DFT results

We ran r2SCANh on zincblende CdSe in F-43m and found that its calculated bandgap energy is 1.56 eV. Measurements on it find a band gap of 1.7 eV (zincblende, 300 K).

We ran r2SCAN+D3(BJ) on a sheet of CaMgSbI (two layers, turned 180°, I over Ca) and found that its bilayer E_bind per unit area is 0.179 J/m².